{"formula": "baddeleyite-type HfO₂", "case": "Mg-Zr pair (Mg_Hf–Zr_Hf)", "xc": "r²SCAN", "metastable acceptor ionization energy (-1/0) [eV]": 0.59, "metastable double acceptor level (-2/-1) above Ev [eV]": 0.33}